Ti3Al3CN5 [P3m1, #156] / r²SCAN / heat of formation -1.49 eV/atom
intermetallic Mn5Zn [Cmmm, #65] / r²SCAN (remark: doubtful: it includes the strain energy of another functional's geometry) / heat of formation 0.30 eV/atom
C16H10CdN4O2 [P-1] / LAK (remark: doubtful: it includes the strain energy of another functional's geometry) / heat of formation -0.20 eV/atom
intermetallic RuNi5 [Cmmm, #65] / GGA-PBEsol / heat of formation 0.08 eV/atom
AgAlSe2O8 [C2/m] / r²SCAN / heat of formation -1.19 eV/atom
intermetallic CdHfPd2 [Fm-3m, #225] / SCAN / heat of formation -0.65 eV/atom
MgCePt2P2 [P-3m1] / N12 (remark: doubtful: it relaxed to a cell whose proportions differ from the given one's by over 8%) / heat of formation -1.01 eV/atom
niobium vanadium oxide (NbVO5) [P4/nmm, #129] / rSCAN (remark: doubtful: it includes the strain energy of another functional's geometry) / heat of formation -2.76 eV/atom